Compound; Space group; Case; Theory; Result
monoclinic zirconia; -; +1.6% isotropic strain within the (010) plane; DFT-PBEsol; "ΔE vs. the undeformed cell 4.456 meV per atom; mean biaxial stress (tension positive) 4.119 GPa"
Co₃Cu₅; P-6m2; -; MEAM (force field); average volume per atom 12.9 Å³ per atom